Zn2MnWO6 (P21/c) | r2SCAN+U | W–O nearest-neighbor distance: 1.90 Å | Zn–O nearest-neighbor distance: 1.97 Å | Mn–O nearest-neighbor distance: 2.06 Å
PdMnGe (Pnma) | r²SCAN | Pd–Ge nearest-neighbor distance: 2.46 Å | Mn–Ge nearest-neighbor distance: 2.67 Å
PdY2As2 (P63mc) | r²SCAN | Pd–As nearest-neighbor distance: 2.48 Å | Y–As nearest-neighbor distance: 2.92 Å
C2H6Cd (P21/c) | r2SCAN+rVV10 | C–H nearest-neighbor distance: 1.09 Å | Cd–C nearest-neighbor distance: 2.13 Å
Mg4SnBiN (Cmcm) | r²SCAN | Mg–N nearest-neighbor distance: 2.13 Å | Mg–Sn nearest-neighbor distance: 2.93 Å | Mg–Bi nearest-neighbor distance: 3.02 Å
Cu3Cs2F8 (C2/m) | r²SCAN | Cu–F nearest-neighbor distance: 1.88 Å | Cs–F nearest-neighbor distance: 2.86 Å
Ag2Mg3Y2 (C2/m) | r²SCAN | Mg–Ag nearest-neighbor distance: 2.76 Å | Y–Ag nearest-neighbor distance: 3.01 Å
In2SmKI6 (R3) | r2SCAN+rVV10 | Sm–I nearest-neighbor distance: 3.06 Å | K–I nearest-neighbor distance: 3.39 Å | In–I nearest-neighbor distance: 3.42 Å